First-principles data

crystal  space group  case  theory  formation enthalpy [eV per atom]
LuRe2  Fd-3m  -  r²SCAN  -0.3
GeH4  P42/mcm, No. 132  -  r²SCAN+rVV10  0.3
Co2KSn2  I4/mmm, No. 139  non-spin-polarized  r²SCAN  0.2
Fe2H14Mg3  P-3, No. 147  -  r²SCAN  -0.1